First-principles data

* zinc-blende ZnS [F-43m], biaxial ε∥ = +0.5%, (111) plane: Stillinger-Weber (force field) E_strained − E_unstrained 0.301 meV/atom, mean biaxial stress (tension positive) 0.477 GPa
* monoclinic SrTa2S5O [Cm], uniaxial [001] strain of +1%: r2SCAN meta-GGA E_strained − E_unstrained 0.276 meV/atom, σ (uniaxial, tension positive) 0.401 GPa
* monoclinic sodium aluminum selenide (NaAlSe2) [C2/c], biaxial ε∥ = -0.8%, (001) plane: r2SCAN meta-GGA E_strained − E_unstrained 0.317 meV/atom, mean biaxial stress (tension positive) -0.254 GPa
* cubic zinc oxide [F-43m], uniaxial [110] strain of -0.8%: CHGNet 0.3.0 (machine-learned potential) E_strained − E_unstrained 0.234 meV/atom, σ (uniaxial, tension positive) -0.723 GPa
* clausthalite (lead selenide), under +4.5% shear between [110] and [001]: GFN1-xTB (tight binding) E_strained − E_unstrained 2.695 meV/atom, shear stress τ 0.734 GPa
* trigonal titanium tin sulfide (TiSnS4) [P3m1], -3% (0001) biaxial strain, out-of-plane dimension fixed: DFT-LDA E_strained − E_unstrained 21.87 meV/atom, mean biaxial stress (tension positive) -6.039 GPa
* Ga2AlNP2 [I-4m2], +3% uniaxial strain along [001], other dimensions held: PET-OMAD-S+D3(BJ) (machine-learned potential) E_strained − E_unstrained 6.777 meV/atom, σ (uniaxial, tension positive) 4.388 GPa
* tetragonal ordered In0.25Ga0.5Al0.25P [P-42m], +1% (001) biaxial strain, out-of-plane dimension fixed: DFT (PBEsol) E_strained − E_unstrained 2.060 meV/atom, mean biaxial stress (tension positive) 1.712 GPa
* cubic zinc selenide, uniaxial [001] strain of -3%: r2SCAN meta-GGA E_strained − E_unstrained 3.159 meV/atom, σ (uniaxial, tension positive) -1.425 GPa
* tetragonal cesium lead fluoride (CsPb2F5) [I4/mmm], uniaxial [100] strain of +1.6%: DFT (PBEsol) E_strained − E_unstrained 1.137 meV/atom, σ (uniaxial, tension positive) 1.181 GPa
* tetragonal ordered CdSe0.5Te0.5 [P-4m2], uniaxial [001] strain of -1.5%: DFT-LDA E_strained − E_unstrained 0.549 meV/atom, σ (uniaxial, tension positive) -0.381 GPa
* rock-salt cadmium sulfide, uniaxial [110] strain of -0.5%: r2SCAN meta-GGA E_strained − E_unstrained 0.203 meV/atom, σ (uniaxial, tension positive) -0.501 GPa
* triclinic TlTeS [P1], biaxial ε∥ = +2.25%, (001) plane: WC E_strained − E_unstrained 1.876 meV/atom, mean biaxial stress (tension positive) 0.490 GPa
* InSb2Te [P-1], -0.5% biaxial strain in the (010) plane: DFT (PBEsol) E_strained − E_unstrained 0.438 meV/atom, mean biaxial stress (tension positive) -0.472 GPa
* β-Al2TiO5 [Cmcm], -1% uniaxial strain along [001]: rigid-ion Morse (force field) (remark: doubtful: it relaxed to a cell whose proportions differ from the given one's by over 8%) E_strained − E_unstrained 0.549 meV/atom, σ (uniaxial, tension positive) -1.778 GPa
* zinc-blende Si0.5Ge0.5 [F-43m], uniaxial [001] strain of +2.4%: MS2 E_strained − E_unstrained 4.768 meV/atom, σ (uniaxial, tension positive) 2.956 GPa